1. CeNiRu<sub>2</sub>B<sub>2</sub> [Cmmm]: r2SCAN meta-GGA spectral reflectance R(λ) at 450 nm 55 %, spectral reflectance R(λ) at 550 nm 54 %, spectral reflectance R(λ) at 633 nm 56 %, spectral reflectance R(λ) at 650 nm 57 %
2. ZrTaS<sub>4</sub> [C2/m]: r2SCAN+rVV10 spectral reflectance R(λ) at 450 nm 34 %, spectral reflectance R(λ) at 550 nm 37 %, spectral reflectance R(λ) at 633 nm 33 %, spectral reflectance R(λ) at 650 nm 33 %
3. La6Pt2In [C2/m]: r2SCAN meta-GGA spectral reflectance R(λ) at 450 nm 55 %, spectral reflectance R(λ) at 550 nm 61 %, spectral reflectance R(λ) at 633 nm 61 %, spectral reflectance R(λ) at 650 nm 61 %
4. HfMoZn4 [F-43m]: r2SCAN meta-GGA spectral reflectance R(λ) at 450 nm 50 %, spectral reflectance R(λ) at 550 nm 48 %, spectral reflectance R(λ) at 633 nm 51 %, spectral reflectance R(λ) at 650 nm 51 %
5. Ag<sub>5</sub>Sb<sub>3</sub> [Cmmm]: r2SCAN meta-GGA spectral reflectance R(λ) at 450 nm 60 %, spectral reflectance R(λ) at 550 nm 65 %, spectral reflectance R(λ) at 633 nm 68 %, spectral reflectance R(λ) at 650 nm 69 %
6. CaPt<sub>4</sub>B [P6/mmm]: r2SCAN meta-GGA spectral reflectance R(λ) at 450 nm 51 %, spectral reflectance R(λ) at 550 nm 57 %, spectral reflectance R(λ) at 633 nm 59 %, spectral reflectance R(λ) at 650 nm 59 %
7. Mg<sub>7</sub>In<sub>5</sub> [C2/m]: r2SCAN meta-GGA spectral reflectance R(λ) at 450 nm 88 %, spectral reflectance R(λ) at 550 nm 88 %, spectral reflectance R(λ) at 633 nm 87 %, spectral reflectance R(λ) at 650 nm 87 %
8. GdIrCu [Imma]: r2SCAN meta-GGA spectral reflectance R(λ) at 450 nm 55 %, spectral reflectance R(λ) at 550 nm 56 %, spectral reflectance R(λ) at 633 nm 57 %, spectral reflectance R(λ) at 650 nm 57 %
9. Sr<sub>2</sub>ZnAl<sub>7</sub> [P-4m2]: r2SCAN meta-GGA spectral reflectance R(λ) at 450 nm 64 %, spectral reflectance R(λ) at 550 nm 60 %, spectral reflectance R(λ) at 633 nm 59 %, spectral reflectance R(λ) at 650 nm 59 %
10. ScAl<sub>3</sub> (scandium trialuminide) [I4/mmm]: r2SCAN meta-GGA spectral reflectance R(λ) at 450 nm 56 %, spectral reflectance R(λ) at 550 nm 62 %, spectral reflectance R(λ) at 633 nm 60 %, spectral reflectance R(λ) at 650 nm 59 %
11. Sc<sub>2</sub>AuAl<sub>3</sub> [R-3m]: r2SCAN meta-GGA spectral reflectance R(λ) at 450 nm 45 %, spectral reflectance R(λ) at 550 nm 53 %, spectral reflectance R(λ) at 633 nm 57 %, spectral reflectance R(λ) at 650 nm 57 %
12. Hf<sub>4</sub>SnAsN<sub>2</sub> [P-6m2]: r2SCAN meta-GGA spectral reflectance R(λ) at 450 nm 51 %, spectral reflectance R(λ) at 550 nm 56 %, spectral reflectance R(λ) at 633 nm 56 %, spectral reflectance R(λ) at 650 nm 55 %